First-principles data

wurtzite GaN co-doped with Mg (16.7% of cation sites) and Ti (16.7% of cation sites), (0001) film at -2% biaxial strain, one quasi-random Ga32Mg8Ti8N48 cell, single domain by DFT (PBEsol) (remark: not checked against measurements) → e33 piezoelectric coefficient 0.72 C/m², e31 piezoelectric coefficient -0.59 C/m², e15 piezoelectric coefficient -0.35 C/m², piezoelectric stress constant e31,f of a clamped thin film -0.85 C/m²
bare tetragonal SrTiO3(001), SrO-ended, surface Sr atom (bonded to 8 O; 0.2 Å below the surface's top heavy atom; one of 8 alike) by PBEsol ΔSCF on r2SCAN+rVV10 geometries (remark: its lab check passed, but had no case like this; the real surface's full reconstruction is left out) → Sr 3d5/2 relative binding energy (substrate line set to zero) 0.84 eV
amorphous Al2O3 with 7.2 OH per nm², reaction C2H3O2* + H2 → AcOH + H* at a full inhibitor layer of acetic acid (bound by AcOH + OH* → C2H3O2* + H2O; 5.4 per nm²), 1.11 nm² cell by r2SCAN+rVV10 (remark: one patch of a glass that a learned potential made; the reference surface relaxed to a lower form; the slab has a lower form) → length of the new H-Al bond in the product 1.59 Å
amorphous Si3N4 with 4.3×10¹⁴ cm⁻² NH2 and 4.3×10¹⁴ cm⁻² NH, reaction N-H* + SiH3Cl → N-SiH2Cl* + H2, 1.16 nm² cell by r2SCAN+rVV10 (remark: its edge-sharing tetrahedra may be unusually reactive; one patch of a glass that a learned potential made; other bonds change too; the slab has a lower form) → length of the new Si-N bond in the product 1.67 Å